We ran r²SCAN on HSE06 geometries on a nearest-neighbor Cl_{O}–Hf_{Zr} pair in monoclinic ZrO₂ [P2₁/c, No. 14] (charge 0, spin 1/2, on the O site with 3 Zr at a mean 2.09 Å, about C1 symmetry, nucleus: Zr with 7 O at 2.06 to 2.29 Å, 5.58 Å from the atom with the most spin) (remark: hardly checked against measurements for such a metal; the orbital term is left out, and may be large; the isotropic part lacks core polarization; in a test radical the isotropic part was over 25% off the all-electron value) and found that its axial hyperfine parameter b of ⁹¹Zr (defined by A∥ = a + 2b) is 0.34 MHz.
When a nearest-neighbor La_{Zr}–Sc_{Hf} pair in HfZrO₄ [Pc, No. 7] (polar orthorhombic phase, Hf and Zr in alternate (001) planes, charge -1, spin 1/2, about C1 symmetry, nucleus: Zr with 7 O at 2.03 to 2.28 Å, 2.09 Å from the atom with the most spin) is calculated with r²SCAN on HSE06 geometries (remark: this charge is never the stable one; the isotropic part lacks core polarization; in a test radical the isotropic part was over 25% off the all-electron value), the axial hyperfine parameter b of ⁹¹Zr (defined by A∥ = a + 2b) is -0.56 MHz.